Calculations on HfCl4 adsorbed on a full inhibitor layer of methanesulfonic acid (bound by MeSO3H → CH3SO3* + ½ H2; 5.7 per nm²) on bare (0001) face of ruthenium (1.57 nm² cell) with r²SCAN+rVV10 yield a shortest distance from the molecule's Hf to an inhibitor's O of 2.03 Å, a height of the precursor's Hf above the undisturbed layer's top heavy atom of 2.3 Å and a net Bader charge of the adsorbed molecule of -0.17 e. Calculations on the capture of a free electron by vapor-phase InH$_{3}$(CO) with dissociation to InH$_{3}$⁻ + CO with PBE0-D3(BJ)//ωB97X-D3(BJ) (remark: not checked against measurements) yield a thermochemical threshold energy at 0 K of -0.33 eV. With ωB97X-D3(BJ), we obtain for gaseous RuH2(PF3)4⁻ (doublet, anion of: dihydridotetrakis(trifluorophosphine)ruthenium) a lowest Hirshfeld spin population on one trifluorophosphine ligand of 0.01 and a highest Hirshfeld spin population on one trifluorophosphine ligand of 0.86. With ωB97M-V//r²SCAN+rVV10, we obtain for the reaction [CH3O3S]* + Hf(NMe2)4 → NMe2* + [CH3O3S]Hf(NMe2)3 (Hf(NMe2)4 = tetrakis(dimethylamido)hafnium) at a full inhibitor layer of methanesulfonic acid (bound by MeSO3H + OH* → CH3SO3* + H2O; 3.4 per nm²), less one molecule per cell, on amorphous SiO$_{2}$ with 4.1 OH/nm² (1.45 nm² cell) (remark: not checked against measurements; one patch of a glass that a learned potential made; the slab has a lower form) a reaction energy (from the separated reactants to the adsorbed products) of -1.55 eV. Calculations on the H–F complex ($\mathrm{H_{i}}$–$\mathrm{F_{O}}$) in HfZrO$_{4}$ (hafnium zirconate) (Pc) (polar orthorhombic phase, Hf and Zr in alternate (001) planes, charge -1, spin 1/2, on the O site with 1 Hf and 2 Zr at a mean 2.11 Å, about C1 symmetry, nucleus: F with 2 Hf at 2.08 to 2.68 Å, 1 H at 2.10 Å, 2 Zr at 2.15 to 2.50 Å and 1 O at 2.38 Å, part of the defect, 2.15 Å from the atom with the most spin) with PBEsol on HSE06 geometries (remark: this charge is never the stable one; in a test radical the isotropic part was over 25% off the all-electron value) yield an isotropic ¹⁹F hyperfine coupling a of 19.6 MHz and an axial ¹⁹F hyperfine coupling b (A∥ = a + 2b) of 19.2 MHz. Calculations on the vacancy–Ga complex ($\mathrm{V_{O}}$–$\mathrm{Ga_{Al}}$) in α-aluminum(III) oxide (charge 0, atom: Al with 5 O at 1.85 to 1.96 Å, 1.9 Å from the defect) with r²SCAN ΔSCF (remark: such values missed their lab check, which had only other elements) yield a core-level Al 2p binding-energy shift (relative to the perfect crystal) of -0.14 eV, an initial-state part of the Al 2p shift (relative to the perfect crystal) of 0.27 eV and a final-state (screening) part of the Al 2p shift (relative to the perfect crystal) of -0.41 eV. With r²SCAN+rVV10, we obtain for layered hexagonal (held flat) Al0.75Sc0.25N with B on 12.5% of the cation sites (stress-free, one quasi-random Al30Sc12B6N48 cell) a mean Bader charge of Al of 2.51 e, a mean Bader charge of B of 2.23 e, a mean Bader charge of Sc of 1.89 e and a mean Bader charge of N of -2.32 e. With r²SCAN on r²SCAN+rVV10 geometries, we obtain for one CH4 molecule in amorphous SiC:H with a hydrogen content of 42 at.% (simulation cell Si$_{40}$C$_{44}$H$_{60}$) (at one cell's lowest site, centred 2.69 Å from the nearest atom of the undisturbed glass, closest contact H to H 2.19 Å) (remark: not checked against measurements; the glass is a bond-switching model) a solution energy (from the free gas, negative if bound) of -0.09 eV. Calculations on HfAuGa (P$\bar{6}$m2) (r2SCAN structure) with LAK + Boltzmann transport with a constant relaxation time (remark: the same calculation in r2SCAN missed its lab check on Hall coefficients for a constant mean free path; the mean Hall coefficient's sign depends on the scattering that is assumed) yield an ordinary weak-field Hall coefficient at 295 K (negative if electron-like) (field along a) of 22.2 ×10⁻¹⁰ m³/C, an ordinary weak-field Hall coefficient at 295 K (negative if electron-like) (field along c) of 48.9 ×10⁻¹⁰ m³/C and an ordinary weak-field Hall coefficient at 295 K (negative if electron-like) (averaged over directions) of 31.1 ×10⁻¹⁰ m³/C. With rev-vdW-DF2, we obtain for NH$_{3}$ adlayer on the Co/Si-terminated CoSi$_{2}$(110) surface (1.21 nm² cell) a work function (0.8 per nm²) of 4.33 eV, a mean Bader charge per adsorbate (0.8 per nm²) of 0.12 e, a work function (3.3 per nm²) of 2.84 eV, a mean Bader charge per adsorbate (3.3 per nm²) of 0.06 e, a work function (4.9 per nm²) of 2.51 eV and a mean Bader charge per adsorbate (4.9 per nm²) of 0.01 e. With PBE0-D3(BJ)//ωB97X-D3(BJ), we obtain for gaseous NbF2Cl (name: chlorodifluoroniobium) (remark: the singlet is spin-contaminated, so the true gap may differ much) an electronic energy of the singlet relative to the triplet of 0.24 eV. With r²SCAN+rVV10, we obtain for a shorted metal-ferroelectric-metal structure of Pca2_1 Hf$_{0.5}$Zr$_{0.5}$O$_{2}$(001) with Mo(110) as top and bottom electrodes (8 cation planes thick, ordered alloy, bcc Mo strained to fit the film, abrupt single-domain model, polarization counted from cubic fluorite, with 1 O added for each outermost cation at its top interface, polarized away from the top interface, planes counted from the interface that the polarization points away from) (remark: not checked against measurements) a mean cation Bader charge in cation plane 7 of 2.66 e and a mean cation Bader charge in cation plane 8 of 2.28 e. Calculations on Ru2NbAl (Fm-3m) (averaged over orientations, single crystal with fully diffuse surfaces) with RPBE + a Boltzmann size-effect model (remark: not checked against measurements; its bulk resistivity comes from a calculation that missed its lab check; it has a gap in HSE06, so may be no metal) yield a thin-film resistivity at 295 K (5 nm thick) of 140 μΩ cm, a thin-film resistivity at 295 K (10 nm thick) of 93.2 μΩ cm, a thin-film resistivity at 295 K (20 nm thick) of 66.6 μΩ cm and a thin-film resistivity at 295 K (50 nm thick) of 48.7 μΩ cm. With r2SCAN, we obtain for N incorporated on the O sublattice ($\mathrm{N_{O}}$) in InGaZnO$_{4}$ (indium gallium zinc oxide) (P2/m) (Ga and Zn ordered in rows, charge +4, C1 symmetry, local vibrational mode: the highest of 3 found about its light atoms) (remark: its lab check passed, but had no case like this; further local modes may be missing) a harmonic wavenumber of 1103 cm-1, a harmonic wavenumber (¹⁵N in place of ¹⁴N at the defect's N) of 1080 cm-1 and a harmonic wavenumber (¹⁸O in place of ¹⁶O at an O 1.35 Å from the defect's N) of 1086 cm-1. Calculations on AlN:Hf with compensating cation vacancies, layered hexagonal with the layers fixed flat, cation-site fractions 18.8% Hf and 6.25% vacant (stress-free, one quasi-random Al36Hf9N48 cell) with r²SCAN+rVV10 (remark: not checked against measurements) yield an energy relative to the wurtzite phase of 88.9 meV per formula unit. With r2SCAN, we obtain for the Si–Nb complex ($\mathrm{Si_{Hf}}$–$\mathrm{Nb_{Hf}}$) in baddeleyite-type hafnium(IV) oxide (charge +1, C1 symmetry, local vibrational mode: the 2nd highest of 2, mainly a stretch of O-Si) (remark: its lab check passed, but had no case like this; may lie within the host's longitudinal optical band) a harmonic wavenumber of 865 cm-1, a harmonic wavenumber (³⁰Si in place of ²⁸Si at the defect's Si) of 859 cm-1 and a harmonic wavenumber (¹⁸O in place of ¹⁶O at an O 1.66 Å from the defect's Si) of 838 cm-1. Calculations on SiH3OC(CH3)(CHC(CH3)(O)) adsorbed on Ir(211) with detailed balance with unit sticking on RPBE//rev-vdW-DF2 (remark: the same calculation in rev-vdW-DF2 missed its lab check on binding energies; a lower, chelated state may have been missed; some starts fell apart, so it may be short-lived) yield a log10 of the desorption rate constant in s⁻¹ (200 °C) of 8.5, a log10 of the desorption rate constant in s⁻¹ (300 °C) of 10.4 and a log10 of the desorption rate constant in s⁻¹ (400 °C) of 11.6. Calculations on V_O near the a-HfO$_{2}$/a-InGa$_{3}$Zn$_{2}$O$_{8}$ interface (0.9 Å into the amorphous HfO2 from interface 2, total charge +1, reaction: H in the O vacancy → the vacancy + H on a nearby anion) with r2SCAN (remark: one path at one site in one model; not checked against measurements) yield a forward barrier of 1.63 eV. Calculations on In replacing Ga at a mixed edge–screw threading dislocation with an a+c Burgers vector in GaN (gallium mononitride) (P6$_{3}$mc) (Burgers vector 1/3⟨11-23⟩, line along [0001], glide plane (1-100), lowest core structure found, one defect per 10.4 Å of line) with dielectric-dependent r²SCAN hybrid on r²SCAN geometries (remark: the same calculation in r2SCAN missed its lab check in Si; may not be converged with the cell's size) yield a binding energy to the dislocation (positive if they attract, charge 0) of 1.18 eV. Calculations on the Sn–N complex ($\mathrm{Sn_{Si}}$–$\mathrm{N_{Si}}$) in diamond cubic elemental silicon (Fd$\bar{3}$m) (charge +1) with r2SCAN (remark: such values missed their lab check; one k-point can split like atoms by about 0.3 eV; the frozen core may make Si's shifts 10 to 20% too large) yield an initial-state Si 2p binding-energy shift from the perfect crystal (mean over 2 atoms 2.5 Å from the defect's centre) of 1.39 eV, an initial-state Si 2p binding-energy shift from the perfect crystal (one atom 2.6 Å from the defect's centre) of 1.37 eV, an initial-state Si 2p binding-energy shift from the perfect crystal (mean over 3 atoms 3.2 Å from the defect's centre) of 0.31 eV, an initial-state Si 2p binding-energy shift from the perfect crystal (mean over 2 atoms 3.8 Å from the defect's centre) of 0.40 eV, an initial-state Si 2p binding-energy shift from the perfect crystal (mean over 4 atoms 3.9 Å from the defect's centre) of 0.40 eV and an initial-state Si 2p binding-energy shift from the perfect crystal (mean over 3 atoms 4.6 Å from the defect's centre) of 0.29 eV. Calculations on an O atom (bonded to 1 In, 1 Ga and 2 Zn; to 1 In, 1 Ga and 1 Zn without the defect; 3.84 Å from the defect) at interstitial H (charge +1; as a hydroxyl; nearest metals Zn at 2.3 Å, Zn at 2.5 Å, Ga at 2.5 Å, In at 2.9 Å and Ga at 3.0 Å) in amorphous 1:1:2 indium-gallium-zinc oxide with HSE06 on r²SCAN geometries (remark: such values missed their lab check; a learned potential made the glass) yield a quadrupole coupling C_Q of ¹⁷O of 2.46 MHz. Calculations on a Zn atom (bonded to 4 O; 3.90 Å from the defect) at an O vacancy holding one H (charge -1; as H on metal; the missing O was bonded to 2 In, 1 Ga and 1 Zn; nearest metals In at 2.1 Å, Zn at 2.1 Å, Ga at 2.1 Å, In at 2.2 Å and Zn at 3.3 Å) in amorphous 2:1:3 indium-gallium-zinc oxide with r2SCAN (remark: such values missed their lab check; a learned potential made the glass; metals trap two of the electrons, and in HSE06 such forms are almost never as stable as charge +1; includes a lasting rearrangement of the glass) yield a quadrupole coupling C_Q of ⁶⁷Zn of 27.3 MHz and a field-gradient asymmetry η of 0.50. With TASK, we obtain for Ga on Al's site near the interface of amorphous Al2O3 on amorphous InGaZn4O7 (2.0 Å into the amorphous Al2O3 from interface 1, at a site bonded to 4 O) (remark: one site in one model; shallow levels aren't counted) a stable charge across the gap of amorphous InGaZn4O7 of 0.00 e. With RPBE//r²SCAN+rVV10, we obtain for the reaction SiH2Cl* → SiH* + HCl(g) (elimination from an adsorbed fragment; the group's Cl leaves with one of its own H atoms) at the two atoms of one dimer (Ge-SiH2Cl and Ge-H) on otherwise H-terminated Si(001)-(2×1) (2.36 nm² cell) (remark: not checked against measurements) an activation barrier (from the start of the path) of 2.66 eV, a reverse barrier (from the adsorbed products) of 0.17 eV and an overall barrier (largest rise from any state to a later one, desorption included) of 2.75 eV. Calculations on the gas-phase reaction GeMe3(NSi2H6) → GeMe3 + NSi2H6 (NSi2H6: disilylamido) with CCSD(T)//PBE0-D3(BJ) (remark: not checked against measurements) yield a bond dissociation enthalpy at 298 K of 417.3 kJ/mol. Calculations on gaseous RhCl(PF3)2⁺ (cation of: chlorobis(trifluorophosphine)rhodium) with ωB97M-V//ωB97X-D3(BJ) yield a ground-state spin multiplicity of 2. With ωB97M-V without VV10//ωB97X-D3(BJ), we obtain for gaseous Zr(OiPr)2 (name: diisopropoxozirconium) (remark: not checked against measurements; a ground state's spin is unsure; spin-contaminated) a mean static electronic polarizability of 25.6 Å³. Calculations on O diffusing interstitially in rock-salt tantalum(IV) carbide (path: the lowest for long-range travel) with r2SCAN (remark: not checked against measurements) yield a lowest principal value of the saddle's elastic dipole less the ground state's orientation average (positive if it expands the crystal) of -2.7 eV, a middle principal value of the saddle's elastic dipole less the ground state's orientation average (positive if it expands the crystal) of -0.6 eV and a highest principal value of the saddle's elastic dipole less the ground state's orientation average (positive if it expands the crystal) of -0.6 eV. Calculations on the reaction Mo(cht)(CO)3 → Mo(cht)(CO)2* + CO* (Mo(cht)(CO)3 = tricarbonyl(cycloheptatriene)molybdenum) at a full inhibitor layer of 3-hexyne (bound by hexyne → C6H9* + ½ H2; 3.3 per nm²) on bare (110) face of molybdenum (1.54 nm² cell, gas at 10 Pa) with transition-state theory on r²SCAN+rVV10 (remark: not checked against measurements; a spectator ligand has slipped on or left its metal; an unconfirmed saddle; with estimated vibrations) yield a log10 of the net rate per site in s⁻¹, ignoring competing reactions (150 °C) of -21.1, a log10 of the net rate per site in s⁻¹, ignoring competing reactions (250 °C) of -17.9 and a log10 of the net rate per site in s⁻¹, ignoring competing reactions (350 °C) of -15.7. Calculations on aluminum and niobium co-doped HfO$_{2}$, monoclinic P21/c polymorph, 3.12% and 3.12% of cation sites respectively (stress-free, one quasi-random Hf30AlNbO64 cell) with r2SCAN (remark: not checked against measurements) yield a mean optical permittivity of 4.58. With LDA, we obtain for La-substituted rutile TiO$_{2}$ (8-f.u. supercell, 2 La_Ti, 1 oxygen vacancy) (lowest arrangement found, (101) film clamped to the lattice of MoO2, space group P1, the ideal rutile cell's axes, single domain at 0 K and fixed strain) (remark: the same calculation in r2SCAN+rVV10 missed its lab check; the rutile cell is probably only metastable; the rutile cell is partly reconstructed; for one orientation of the dopants; undoped rutile TiO2 comes out much too soft) a mean static permittivity of 21.9, a static permittivity normal to the film of 27.3, a static permittivity along a of 20.7, a static permittivity along b of 20.0 and a static permittivity along c of 24.9. Calculations on one H2 molecule in amorphous Al$_{3}$O$_{3}$N network (at one cell's lowest site, centred 2.11 Å from the nearest atom of the undisturbed glass, closest contact H to Al 2.10 Å, at rest) with r²SCAN+rVV10 (remark: a learned potential made the glass; for the intact gas, which may also react with the glass) yield a harmonic wavenumber of the guest with the glass held still (highest mode) of 4280 cm-1, a harmonic wavenumber of the guest with the glass held still (2nd highest mode) of 850 cm-1, a harmonic wavenumber of the guest with the glass held still (3rd highest mode) of 720 cm-1, a harmonic wavenumber of the guest with the glass held still (4th highest mode) of 640 cm-1, a harmonic wavenumber of the guest with the glass held still (5th highest mode) of 410 cm-1 and a harmonic wavenumber of the guest with the glass held still (6th highest mode) of 320 cm-1.